Simulation summary

Q: What does r²SCAN give for a neutral missing Ba atom (V(Ba)) (site 2 of 2) in Ba8Sb5Te [No. 82] (28-atom cell, from the pure elements)?
A: The defect formation energy is 4.05 eV.

Task: estimate the MACE-MPA-0 (machine-learned potential) result for In2NbSe6Ta2 [No. 155].
Answer: volume per atom 24.3 A^3/atom

Q: What does GGA-PBEsol give for Al2NP [No. 123]?
A: The volume per atom is 12.4 A^3/atom.

Q: What does PET-OMat-S+D3(BJ) (machine-learned potential) give for BaCu2La2S6Sr [No. 38]?
A: The volume per atom is 23.5 A^3/atom.

Q: What does rev-vdW-DF2 give for AuN2Te [No. 2] (remark: doubtful)?
A: The reciprocal of the direction-averaged inverse hole effective mass is 2.018 m_0.

Task: estimate the SG4 result for Au6ZnCu [P4/mmm].
Answer: density of states N(E) averaged over approximately EF ± 0.4 eV 0.317 states/eV per atom and ΔH_mix relative to Au3Cu (Pm-3m) and Au3Zn (Pm-3m) -1.667 meV atom⁻¹

Task: estimate the PBEsol+SOC result for Al3Hf2Pt3Zr [No. 38].
Answer: E_form -1.04 eV per atom

Q: What does PBEsol+D3(BJ) give for a neutral missing Cd atom (V(Cd)) (site 3 of 4) in Cd7PbS8 [No. 38] (32-atom cell, from the pure elements) (remark: doubtful: it includes the strain energy of another functional's geometry)?
A: The defect formation energy is 2.87 eV.

Q: What does HSE give for the Mo5Nb4Ti(110) surface [No. 123] (4.5 Å film) (remark: doubtful: it includes the strain energy of another functional's geometry)?
A: The surface energy σ is 2.79 J/m2.

Task: estimate the GGA-PBEsol result for AsOsZr [No. 189].
Answer: E_form -0.69 eV per atom

Q: What does HSE give for the CaGeRhSi2(100) surface [No. 107] (6.2 Å film)?
A: The vacuum work function is 4.02 eV.

Q: What does r2SCAN+D3(BJ)-ATM give for a neutral Ca-on-Sb antisite in Ca3Bi2Sb [P-31m] (36-atom cell, from the pure elements) (remark: doubtful)?
A: The defect formation energy is 0.70 eV.

Task: estimate the HSE result for Zn substituting for Ti in B11 TiAu [P4/nmm] (1 in 16).
Answer: substitution energy 1.22 eV

Task: estimate the HSE result for a neutral missing Sb atom (V(Sb)) in BiCs4Cu2Sb [No. 38] (32-atom cell) (remark: doubtful: the moment doesn't fit the electron count, so bands are partly filled on this k-mesh).
Answer: computed maximum gap around the Fermi energy 0.825 eV, computed HOMO-LUMO energy gap ΔEHL 0.000 eV, M_tot per cell 0.801 Bohr magnetons and maximum site-projected spin moment 0.028 Bohr magnetons

Task: estimate the PET-MAD-S 1.6 (machine-learned potential) result for the BrCs2Hg(001) surface [No. 63] (7.7 Å film).
Answer: surface energy σ 0.21 J/m2

Q: What does r²SCAN give for Cl replacing S (Cl(S)) in SSeSn [No. 216] (1 in 16) (remark: doubtful)?
A: The substitution energy is -0.70 eV.

Task: estimate the WC result for a (101) film of Ta2Al (about 10 Å thick).
Answer: vacuum work function 4.24 eV

Q: What does HSE give for GeMnNi [No. 62]?
A: The net spin moment is 1.15 μB per atom.

Task: estimate the PET-MAD-S 1.6 (machine-learned potential) result for CGe4Si5 [No. 8].
Answer: incompressibility 92 GPa

Q: What does mBEEF give for N replacing O (N(O)) in CuO4S [No. 112] (1 in 16) (remark: doubtful: it includes the strain energy of another functional's geometry)?
A: The substitution energy is 3.38 eV.

Q: What does GGA-PBEsol give for the IrLa2(10-10) surface [No. 164] (3.6 Å film)?
A: The surface energy σ is 1.06 J/m2.

Task: estimate the HISS+SOC result for La4RuIr [Cmmm].
Answer: computed bandgap 0.00 eV

Q: What does GGA-PBEsol give for La2Sb2Y [No. 127]?
A: The computed bandgap is 0.00 eV.

Q: What does PBEsol+DMFT give for the (10-10) surface of HfCrP [P-62m] (22.7 Å film)?
A: The long-time d-shell moment in the paramagnet (maximum over sites) is 2.358 Bohr magnetons and the max. instantaneous d moment is 2.935 Bohr magnetons.

Task: estimate the r²SCAN result for the CHfN2Zr2(110) surface [No. 139] (4.6 Å film).
Answer: vacuum work function 2.48 eV

Task: estimate the GGA-PBEsol result for a neutral Mg vacancy in CaMgGe [P4/nmm] (48-atom cell, from the pure elements) (remark: doubtful).
Answer: defect formation energy 1.38 eV

Q: What does PET-OMAD-S (machine-learned potential) give for Ga substituting for Cd (next to 3 S and 1 Se) in Cd6S4SeTe [P1] (1 in 24)?
A: The substitution energy is 0.34 eV.

Q: What does GGA-PBEsol give for Cs2Rb2Na4Se3S [I4mm]?
A: The ΔH_mix relative to CsRbNa2S2 (P4mm) and CsRbNa2Se2 (P4mm) is 3.469 meV atom⁻¹ and the reciprocal of the direction-averaged inverse hole effective mass is 1.112 m_0.

Task: estimate the LDA result for the AsNi5(110) surface [No. 12] (4.1 Å film).
Answer: density of states N(E) averaged over approximately EF ± 0.2 eV 1.970 states/eV per atom

Task: estimate the HSE result for the Ag2BrCl(100) surface [No. 42] (5.6 Å film).
Answer: IP 6.82 eV

Task: estimate the HSE result for F6MoNaTl2 [No. 225].
Answer: computed maximum gap around the Fermi energy 2.800 eV, computed HOMO-LUMO energy gap ΔEHL 2.800 eV and maximum site-projected spin moment 1.972 Bohr magnetons

Task: estimate the r²SCAN result for AgInSeTe [No. 4].
Answer: ρ 5.725 g/cm^3, nearest-neighbor distance averaged over all atoms 2.654 Å, a 7.634 Å, b-axis lattice constant 7.300 Å, lattice constant c 8.936 Å and β angle of the conventional unit cell 90.01 deg